Calculated properties

Q: What does DFT-HSE06 give for LiHfCu4 intermetallic (space group F-43m, #216)?
A: The bulk modulus is 109 GPa.

Task: estimate the DFT-PBEsol result for francium aluminum sulfide (FrAlS2) (space group C2/c, #15).
Answer: bulk modulus 17 GPa

Q: What does DFT-PBEsol give for lanthanum scandium indium oxide (LaScIn2O6) (space group R-3, #148)?
A: The bulk modulus is 126 GPa.

Task: estimate the PET-MAD-S 1.6+D3(BJ) (machine-learned potential) result for Ga6N5P (space group P31m, #157).
Answer: bulk modulus 167 GPa

Q: What does MACE-MPA-0 (machine-learned potential) give for magnesium cadmium arsenide (MgCd2As2) (space group P-3m1, #164)?
A: The bulk modulus is 47 GPa.

Q: What does PBEsol+D4 give for cesium sodium hydride (CsNaH2) (space group R3m, #160)?
A: The bulk modulus is 15 GPa.

Q: What does DFT-PBEsol give for HfPd2Ag intermetallic (space group I4/mmm, #139)?
A: The bulk modulus is 180 GPa.

Task: estimate the HSE06+D3(BJ) result for ThNa2Br3Cl3 (space group P31m, #157).
Answer: bulk modulus 15 GPa

Q: What does DFT-PBEsol give for Cu3Ni3Ru3NbTa2 (space group P-1, #2)?
A: The bulk modulus is 243 GPa.

Q: What does DFT-PBEsol give for calcium platinum phosphide (CaPtP) (space group P6_3/mmc, #194)?
A: The bulk modulus is 101 GPa.

Task: estimate the PET-OMat-S (machine-learned potential) result for palladium zinc gallium phosphide (Pd4ZnGaP) (space group P4/mmm, #123).
Answer: bulk modulus 142 GPa

Q: What does DFT-PBEsol give for NaRbSb2S4 (space group C2, #5)?
A: The bulk modulus is 18 GPa.

Q: What does PET-MAD-S 1.6 (machine-learned potential) give for sodium thallium iodide (Na4TlI5) (space group Immm, #71)?
A: The bulk modulus is 17 GPa.

Task: estimate the DFT-PBEsol result for Sn4Se2STe (space group Cmmm, #65).
Answer: bulk modulus 54 GPa

Q: What does PET-OMAD-S (machine-learned potential) give for Mg2Y2AgAu3 intermetallic (space group I4mm, #107)?
A: The bulk modulus is 77 GPa.

Task: estimate the DFT (LDA) result for zinc hafnium nitride (ZnHfN2) (space group I4_1/amd, #141).
Answer: bulk modulus 230 GPa

Q: What does PET-MAD-S 1.6 (machine-learned potential) give for barium palladium hydride (BaPdH6) (space group R-3m, #166)?
A: The bulk modulus is 31 GPa.

Q: What does DFT-PBEsol give for Mg2PAt (space group I-42d, #122)?
A: The bulk modulus is 32 GPa.

Task: estimate the DFT-PBEsol result for GaAl3AsSb3 (space group P3m1).
Answer: bulk modulus 55 GPa

Task: estimate the PET-OMat-S (machine-learned potential) result for TaVIr10 intermetallic (space group C2/m, #12).
Answer: bulk modulus 324 GPa

Q: What does DFT-PBEsol give for titanium tantalum tungsten nitride (TiTa2W3N6) (space group P3m1, #156)?
A: The bulk modulus is 366 GPa.

Task: estimate the SevenNet-0 (machine-learned potential) result for cesium sodium mercury fluoride (CsNaHgF6) (space group P312, #149) (remark: doubtful: the cell is unstable against strain in DFT).
Answer: bulk modulus 16 GPa

Task: estimate the DFT-PBEsol result for cesium sodium cadmium selenide (CsNaCdSe2) (space group I-4m2, #119).
Answer: bulk modulus 22 GPa

Q: What does HISS give for MoWV4 intermetallic (space group F-43m, #216)?
A: The bulk modulus is 269 GPa.

Task: estimate the PET-MAD-S 1.6 (machine-learned potential) result for TlGaCl6 (space group R-3).
Answer: bulk modulus 34 GPa

Task: estimate the DFT-PBEsol result for Al3BN2P2 (space group P-4m2, #115).
Answer: bulk modulus 152 GPa

Task: estimate the DFT-PBEsol result for Cd4Mg2SeTe5 (space group P3m1, #156).
Answer: bulk modulus 41 GPa

Task: estimate the DFT-PBEsol result for PbSi3Ge4 (space group P3m1, #156).
Answer: bulk modulus 66 GPa

Task: estimate the DFT-HSE06 result for YHfN (space group P-6m2).
Answer: bulk modulus 122 GPa

Task: estimate the DFT-PBEsol result for Ag2Na4Br5Cl (space group Cmmm, #65).
Answer: bulk modulus 28 GPa

Q: What does MACE-MPA-0 (machine-learned potential) give for NbW3CN3 (space group Amm2)?
A: The bulk modulus is 377 GPa.

Q: What does DFT-PBEsol give for yttrium copper sulfide (YCuS2) (space group P3m1, #156)?
A: The bulk modulus is 84 GPa.